First-principles data

CH3C(CH2)O adsorbed on Ru(10-15) was studied in r²SCAN+rVV10//rev-vdW-DF2 (remark: the same calculation in rev-vdW-DF2 missed its lab check), where its formation energy (gas-phase references: CH$_{4}$, H$_{2}$O, H$_{2}$) equals 1.40 eV.

CHCCHCHCC* dissociation to CCCHCHCC* + H* at the (110) surface of molybdenum was studied in rev-vdW-DF2, where its d$_{TS}$(C-H), breaking bond equals 1.39 angstrom, its absolute value of the transition-state imaginary frequency, frozen slab equals 760 cm^-1, its net adsorbate charge at the transition state from Bader analysis equals -2.53 e and its ZPE(TS) − ZPE(reactant state) equals -0.18 eV.

Fe on Al's site in alpha-Al2O3 (R-3c) (charge -2, spin 3/2, about C3 symmetry, nucleus: Al with 6 O at 1.83 to 1.99 Å, 3.38 Å from the atom with the most spin, mean of 3 alike) was studied in r²SCAN on HSE06 geometries, where its ²⁷Al quadrupolar coupling constant equals -6.95 MHz and its atomic spin population (Voronoi partitioning) equals 0.001 electrons.

Within HISS, an O vacancy near the interface of Hf$_{0.5}$Zr$_{0.5}$O$_{2}$/SiO$_{2}$ on Si(001) (0.8 Å into the amorphous SiO2 from interface 3, the second interface of SiO2 with Hf0.5Zr0.5O2, at a site bonded to 1 Hf + 1 Si + 1 Zr) (remark: one site in one model; a metastable level in HSE06; not converged with the cell's size; the same calculation in HSE06 missed its lab check) is found to have an ε(+2/+1) − E$_{VBM}$, Si of 0.56 eV.

Within HSE06 hybrid DFT, copper incorporated on the silicon sublattice in 4H-SiC (4H polytype, charge -1, spin 1, on the hexagonal site of Si, about C3v symmetry, nucleus: C with 3 Si at 1.84 to 1.85 Å and 1 Cu at 2.02 Å, 2.02 Å from the atom with the most spin, mean of 3 alike) (remark: not fully relaxed) is found to have a carbon-13 contact hyperfine coupling of 32.5 MHz, a dipolar ¹³C hyperfine coupling constant T (A∥ = a$_{iso}$ + 2T) of 14.6 MHz, an atomic spin population (Voronoi partitioning) of 0.321 electrons, a s-orbital spin population in the atom's PAW sphere of 0.015 electrons and a local p-channel spin population (PAW-sphere projection) of 0.172 electrons.

An unsupported Ø 1 nm nanowire with [100] axial orientation, made of Ir (Fm$\bar{3}$m) (21 atoms per unit cell) was studied in RPBE on rescaled r²SCAN geometries, where its electronic density of states at the Fermi energy, N(E$_{F}$) equals 0.890 states/(eV atom).

Within r²SCAN+rVV10, the reaction Si-O + HCl → Si-Cl + H-O of one molecule with one Si-O bond in organosilicate glass (SiCOH) with 25% of the bridging O atoms replaced by CH$_{2}$ (Si$_{32}$C$_{16}$O$_{48}$H$_{32}$ supercell) (single site chosen for a low-energy transition state: bond length 1.63 Å, Si under attack with 2 O and 2 C neighbors, departing O with 2 Si neighbors and a bond angle of 134°) (remark: this method missed its lab check on reaction energies; the glass is a bond-switching model; the attacked bond doesn't fully break) is found to have a free energy change of the reaction at 25 °C with every gaseous species at 1 bar of 1.19 eV, a free energy change of the reaction at 400 °C with every gaseous species at 1 bar of 1.76 eV and a free energy change of the reaction at 900 °C with every gaseous species at 1 bar of 2.49 eV.

the gas-phase dissociative ionization e⁻ + NiClBr → NiBr + Cl⁺ + 2 e⁻ was studied in B2GP-PLYP-D3(BJ)//ωB97X-D3(BJ) (remark: not checked against measurements), where its 0 K thermochemical limit for the reaction equals 16.06 eV.

Within CCSD(T)//PBE0-D3(BJ), the gas-phase reaction Ta(CH2Ph)Cl4 → TaCl4 + CH2Ph is found to have a bond dissociation enthalpy at 298 K of 197.5 kJ mol⁻¹.

The reaction Mo(NtBu)2(NMe2)2 → Mo(NtBu)(NMe2)2* + NtBu* (Mo(NtBu)2(NMe2)2 = bis(tert-butylimido)bis(dimethylamido)molybdenum) at a full inhibitor layer of 3-hexyne (bound by hexyne → C6H9* + ½ H2; 3.4 per nm²) on bare W(110) (1.48 nm² cell) was studied in r²SCAN+rVV10 (remark: not checked against measurements; from a constrained structure, not a true saddle; its electronic state is in doubt), where its TS energy relative to separated reactants equals 6.89 eV, its reaction barrier from the adsorbed state equals 7.75 eV and its E$_{TS}$(inhibited) − E$_{TS}$(uninhibited), each at its best site equals 12.07 eV.

Within r²SCAN+rVV10, wurtzite AlN with Ca on 8.33% of the cation sites and V on 4.17% of the cation sites (stress-free, one quasi-random Al42Ca4V2N48 cell, single domain) is found to have an e33^clamped-ion of -0.49 C/m2, an ionic contribution to the piezoelectric coefficient e33 of 2.07 C/m2 and a clamped-ion elastic constant C33 of 425 GPa.

The reaction butanal → butanal* (bound by its C and its O) on m-ZrO$_{2}$($\bar{1}$11) hydroxylated with 4.5 bridging OH nm⁻² (1.33 nm² of surface per supercell) was studied in rev-vdW-DF2//r²SCAN+rVV10 (remark: r2SCAN+rVV10 missed its lab check on barriers), where its TS energy relative to separated reactants equals -0.98 eV.